Simulation summary

r2SCAN+rVV10 on r2SCAN geometries run on Ag interstitial in a-Ta2O5, charge state +1, averaged over cells (remark: not checked against measurements; a learned potential made the glass; a lower path may be missing) finished: barrier to migrate 10 Å from its lowest site = 1.42 eV
r2SCAN+rVV10 run on alpha-cristobalite SiO2 (101) surface carrying 4.9 × 10¹⁴ single silanols/cm², band of the symmetric Hf-C stretch of CH bonded to two C and Hf (mixed with the skeletal bend at Hf bonded to five C and three O; one mode per cell) at the reacting site before the step O-Hf(C5H5)(OH)2* + H2O → O-Hf(OH)3* + CpH (earlier: HfCp(NMe2)3 binds at O-H and loses NMe2 as HNMe2, then H2O replaces the grafted group's NMe2 with OH, releasing HNMe2 (twice)), supercell cross-section 1.6 nm² finished: mean length of the stretching bonds = 2.505 Å, Cartesian force constant between the bond's two atoms (along the bond) = 3.2 eV/Å²